Computed values

r2SCAN on r2SCAN+rVV10 geometries gives a Pca2_1 Hf<sub>0.5</sub>Zr<sub>0.5</sub>O<sub>2</sub> (101) slab in vacuum (8 cation layers) (polar axis c, Hf and Zr in alternate planes, at -1.5% biaxial strain, with 1 × (OH⁻ added on the positive face and H⁺ added on the negative face) per 36 Å² cell) (remark: not checked against measurements; rough, as the bare film leaves this phase) a H<sub>2</sub>O adsorption energy per pair of charges placed on the faces, relative to the clean slab (negative if exothermic) of -3.208 eV.